First-principles data

Calculations on SiH₃F adsorbed on the Si-terminated Mo₃Si(110) surface with detailed balance with unit sticking on r²SCAN+rVV10//rev-vdW-DF2 (remark: the same calculation in rev-vdW-DF2 missed its lab check on binding energies) yield a log10(k_des/s⁻¹) at 200 °C of -0.9, a log10(k_des/s⁻¹) at 300 °C of 2.2 and a log10(k_des/s⁻¹) at 400 °C of 4.4.
With DFT-r2SCAN, we obtain for a hydrogen interstitial defect (Hᵢ) in α-quartz SiO₂ (total magnetic moment 0 μB for q = +1 and 1 μB for q = 0) (remark: a lower electronic state was found; one charge is never the lowest (negative U); one vibration describes it poorly; from an extrapolated curve; such values missed their lab check) a Huang–Rhys S of the final charge state 0 after a vertical transition at the geometry of charge state +1 of 110.
With DFT-r2SCAN, we obtain for V_O with 2 added F near the a-Al₂O₃/a-InGaZn₄O₇ interface (in the amorphous InGaZn₄O₇, 6.4 Å away from interface 1) (remark: one site in one model; shallow levels aren't counted) an only stable charge state within the gap of amorphous InGaZn₄O₇ of 0.00 e.
Calculations on InMe3 adsorbed on amorphous HfO2 with 6.7 F per nm² (molecularly adsorbed at 0.84 per nm²) with r²SCAN+rVV10 (remark: one small patch, and a learned potential made the glass; the surface is metastable, as it has a lower form) yield a length of the shortest adsorbate-to-surface C-Hf bond of 2.72 angstrom, a length of the shortest adsorbate-to-surface In-O bond of 2.35 angstrom and a largest In-C bond length change upon adsorption of 0.095 angstrom.
Calculations on an H atom (neighbours Ga at 1.58 Å (which has 4 O); nearest O at 2.68 and 2.75 Å) at interstitial H (charge -1; as H on metal; nearest metals Ga at 1.6 Å, In at 2.7 Å, Zn at 2.8 Å, In at 3.1 Å and Ga at 3.5 Å) in amorphous oxide with a metal composition of In:Ga:Zn = 2:2:1 with DFT-r2SCAN (remark: such values missed their lab check, which had only other elements; a learned potential made the glass; usually not the lowest form at this charge; includes a lasting rearrangement of the glass) yield a quadrupolar coupling C_Q(²H) of 0.067 MHz and a ηQ of 0.04.
With harmonic transition-state theory on RPBE//rev-vdW-DF2, we obtain for the reaction CH3NHC* → CH3NC* + H* on Ru(0001) a base-10 logarithm of the forward reaction rate constant in s⁻¹ at 200 °C of 3.1, a base-10 logarithm of the forward reaction rate constant in s⁻¹ at 300 °C of 5.0, a base-10 logarithm of the forward reaction rate constant in s⁻¹ at 400 °C of 6.3 and a 300 °C reverse rate constant per site at unit coverages, log10(k/s⁻¹) of 4.3.
With DFT-HSE06, we obtain for C on In's site in free-standing monolayer InSe (remark: such values missed their lab check) a transition level ε(+1/0) measured from the VBM of 1.23 eV, a transition level ε(+1/0) measured down from the CBM of 1.04 eV, an ε(+1/0) vs. vacuum of -5.21 eV, a transition level ε(0/-1) measured from the VBM of 1.98 eV, a transition level ε(0/-1) measured down from the CBM of 0.28 eV and an ε(0/-1) vs. vacuum of -4.45 eV.
Calculations on a Si dangling bond (three Si back bonds) near the interface of HfO₂/SiO₂/Si(001) (0.6 Å into the Si from interface 4, the lower (001) face of Si against SiO2, total charge 0, reaction: Si• + NH3 → Si-NH2 + H) with r²SCAN + transition-state theory with a kT/h prefactor (remark: one path at one site in one model; the released atom ends up bonded, not free; the bonds that change differ from those named; the products have a lower arrangement; not checked against measurements) yield a log10 of the ZPE-corrected reverse rate constant in s⁻¹ at 125 °C of 9.7 and a log10 of the ZPE-corrected reverse rate constant in s⁻¹ at 400 °C of 11.2.